1. tetragonal ZrTiGe2Te2 (P4mm), neutral titanium-site vacancy, 24-atom cell, from the pure elements: DFT-PBEsol formation energy E_f 2.46 eV
2. Fe6BSi2 (P31m), neutral B-on-Si antisite, 27-atom cell, from the pure elements: PET-OMat-S (machine-learned potential) formation energy E_f 0.78 eV
3. tetragonal NpAs2 (P4/nmm), neutral neptunium interstitial, 24-atom cell, Np-rich: MACE-MPA-0 (machine-learned potential) formation energy E_f 2.49 eV
4. monoclinic CsRbAgSb (P21/m), neutral cesium-site vacancy, 32-atom cell, from the pure elements: DFT-r2SCAN formation energy E_f 1.65 eV
5. rhombohedral LiLa2FeO6 (R-3), neutral lithium interstitial, 40-atom cell, from the pure elements: DFT-PBEsol (remark: not the ground state) formation energy E_f -0.29 eV
6. tetragonal NiNbO4 (I41md), neutral oxygen-site vacancy (next to 1 Nb and 2 Ni), 36-atom cell, from the pure elements: DFT-r2SCAN formation energy E_f 1.38 eV
7. tetragonal Zr2Pd2Cu2GaAl (P-4m2), neutral gallium-on-aluminum antisite, 32-atom cell, from the pure elements: PET-OMAD-S (machine-learned potential) formation energy E_f 0.20 eV
8. rhombohedral Ca2RhAl3 (R-3m), neutral calcium-on-aluminum antisite, 24-atom cell, from the pure elements: mBEEF (remark: doubtful: it includes the strain energy of another functional's geometry) formation energy E_f 2.19 eV
9. Hf2PtSe3Te3, neutral Hf vacancy (next to 3 Se and 3 Te) in a sheet, 27-atom cell, from the pure elements: DFT-PBEsol formation energy E_f 4.91 eV
10. tetragonal Au4Zn3In (P4/mmm), neutral gold-site vacancy, 32-atom cell, from the pure elements: r2SCAN+SOC (remark: doubtful: it includes the strain energy of another functional's geometry) formation energy E_f 0.18 eV
11. WRuCo2 (P4/mmm), neutral Co vacancy, 32-atom cell, from the pure elements: DFT-PBEsol formation energy E_f 2.62 eV
12. Fe11Co2Pt2Ni (Pmm2), neutral Co vacancy (site 1 of 2), 32-atom cell, from the pure elements: DFT-r2SCAN formation energy E_f 1.60 eV
13. tetragonal Ti5GaSb2 (I4/mcm), neutral gallium-on-titanium antisite (6-fold site), 32-atom cell, from the pure elements: DFT-HSE06 (remark: doubtful: it includes the strain energy of another functional's geometry) formation energy E_f 1.41 eV
14. cubic ScCo4Zn (F-43m), neutral cobalt-on-zinc antisite, 24-atom cell, from the pure elements: DFT-r2SCAN formation energy E_f 0.46 eV
15. Ta3NbW8 (P3m1), neutral W vacancy (site 1 of 8), 36-atom cell, from the pure elements: SevenNet-l3i5 (machine-learned potential) formation energy E_f 3.10 eV
16. SrPt3Ga2 (P6/mmm), neutral Ga-on-Pt antisite, 36-atom cell, from the pure elements: DFT-PBEsol formation energy E_f 1.39 eV
17. InCu3O2 (Ibam), neutral Cu-on-In antisite, 36-atom cell, from the pure elements: DFT (LDA) (remark: doubtful: it includes the strain energy of another functional's geometry) formation energy E_f 1.00 eV
18. La2Se3 (P21/m), neutral Se vacancy (6-fold site), 30-atom cell, Se-rich: DFT-r2SCAN (remark: doubtful: a label or description may not fit the structure that was computed) formation energy E_f 3.32 eV
19. Sc5ZrIn4 (P4/mmm), neutral Sc vacancy (site 2 of 3), 40-atom cell, from the pure elements: PET-OMat-S (machine-learned potential) formation energy E_f 1.45 eV
20. monoclinic Zr4NbCN4 (Cm), neutral zirconium-site vacancy (site 1 of 4), 30-atom cell, from the pure elements: r2SCAN+SOC (remark: doubtful: it includes the strain energy of another functional's geometry) formation energy E_f 3.02 eV
21. double perovskite Bi2MnNiO6 (P21/c), neutral fluorine interstitial defect, 40-atom cell, from the pure elements: DFT-HSE06 (remark: doubtful: it includes the strain energy of another functional's geometry) formation energy E_f 1.17 eV
22. orthorhombic CaCr2B6 (Immm), neutral boron-site vacancy (site 2 of 2), 27-atom cell, from the pure elements: r2SCAN+rVV10 (remark: doubtful: it includes the strain energy of another functional's geometry) formation energy E_f 2.51 eV
23. monoclinic CdZn5S5Se (Cm), neutral zinc-site vacancy (site 4 of 5), 36-atom cell, from the pure elements: DFT-r2SCAN formation energy E_f 4.52 eV
24. triclinic Y4PtGa3 (P1), neutral platinum interstitial, 32-atom cell, from the pure elements: rev-vdW-DF2 (remark: doubtful: it includes the strain energy of another functional's geometry) formation energy E_f -0.01 eV
25. monoclinic Y3Ni8Ag (Cm), neutral yttrium-site vacancy (next to 1 Ag, 12 Ni and 3 Y), 36-atom cell, from the pure elements: PET-OMat-S (machine-learned potential) formation energy E_f 2.15 eV
26. cubic GdNiBi (F-43m), neutral oxygen interstitial defect, 24-atom cell, from the pure elements: DFT-PBEsol formation energy E_f -1.68 eV
27. tetragonal Zr3MoRh2 (P4/mmm), neutral molybdenum-on-zirconium antisite (8-fold site), 24-atom cell, from the pure elements: DFT-r2SCAN formation energy E_f 2.88 eV
28. monoclinic LaZn5Ga7 (C2), neutral lanthanum-on-gallium antisite (next to 7 Ga, 1 La and 6 Zn), 26-atom cell, from the pure elements: DFT-r2SCAN formation energy E_f -0.29 eV
29. trigonal Ga2Al2TeSe3 (P3m1), neutral selenium-site vacancy (site 2 of 6), 48-atom cell, from the pure elements: r2SCAN+D3(BJ) formation energy E_f 3.46 eV
30. trigonal Ta2CN (P-3m1), neutral carbon-site vacancy, 32-atom cell, from the pure elements: SCAN (remark: doubtful: it includes the strain energy of another functional's geometry) formation energy E_f 1.56 eV
31. tetragonal Sr2Pd3AgBi4 (P-4m2), neutral oxygen interstitial defect, 30-atom cell, from the pure elements: MACE-MPA-0 (machine-learned potential) formation energy E_f -1.98 eV
32. rhombohedral La6SnO12 (R-3), neutral oxygen-site vacancy (next to 1 Sn), 38-atom cell, from the pure elements: DFT-HSE06 (remark: doubtful: it includes the strain energy of another functional's geometry) formation energy E_f -2.19 eV